Calculated properties

Zr3AgO [Pm-3m]
functional: r2SCAN
nearest-neighbour bond length d(Zr–O): 2.22 Å
nearest-neighbour bond length d(Zr–Ag): 3.15 Å

SrCaMg6 [Amm2]
functional: r2SCAN
nearest-neighbour spacing d(Mg–Mg): 3.11 Å
nearest-neighbour bond length d(Ca–Mg): 3.44 Å
nearest-neighbour bond length d(Sr–Mg): 3.45 Å